Computed values

With r²SCAN on r²SCAN+rVV10 geometries, we obtain for a surface O atom (bonded to 2 Si, and to Y of the adsorbate; 1.7 Å below the adsorbate-free surface's top heavy atom) beside the adsorbed product of the step Y-O-H* + HfCl4 → Y-O-HfCl3* + HCl (earlier: YCp3 binds at O-H and loses Cp as CpH, then H2O replaces the grafted group's Cp with OH, releasing CpH (twice)) on α-cristobalite SiO2(101) with 4.9 single silanols per nm² (coverage 0.61 per nm²) (remark: one OH had gained or lost an atom beforehand, which the equation doesn't show; the product may have lower forms) a Bader charge on O in the ground state of -1.63 e and an O Bader charge (core-hole state, incl. hole charge) of -0.92 e. With r²SCAN on r²SCAN+rVV10 geometries, we obtain for a surface O atom (bonded to 2 Hf, and to Hf of the adsorbate; 0.6 Å below the adsorbate-free surface's top heavy atom) beside the adsorbed product of the step (O)2Hf(NMe2)2* + H2O → (O)2Hf(NMe2)(OH)* + HNMe2 (earlier: Hf(NMe2)4 binds at O-H and loses NMe2 as HNMe2, then the grafted group loses NMe2 as HNMe2 to another O-H) on surface-hydroxylated m-HfO2(-111) (2.3 OH_t and 2.3 OH_br per nm²) (coverage 0.76 per nm²) (remark: the product may have lower forms) a Bader charge on O in the ground state of -1.28 e and an O Bader charge (core-hole state, incl. hole charge) of -0.77 e. Calculations on a surface O atom (bonded to 3 Al, and to Zr of the adsorbate; level with the adsorbate-free surface's top heavy atom; one of 3 alike) beside intact adsorbed Zr(NEtMe)4 on bare α-Al2O3(0001) (coverage 0.73 per nm²) with r²SCAN on r²SCAN+rVV10 geometries yield a Bader charge on O in the ground state of -1.62 e, an O Bader charge (core-hole state, incl. hole charge) of -0.94 e and a spread of the O 1s initial-state shifts across like atoms (highest minus lowest) of 0.06 eV.